DFT results

Calculations on a Si vacancy with added 3 H near the interface of nitrided SiO2 on 4H-SiC(11-20) (2.2 Å into the 4H-SiC from interface 1) with HSE06 (remark: one site in one model; the defect moves or rebonds away from this site; includes a wider rearrangement of the stack; not checked against measurements) yield a binding energy (positive if bound) relative to 3 separate atoms of interstitial H 6.8 Å into the 4H-SiC (Fermi level at mid-gap of 4H-SiC) of 11.42 eV.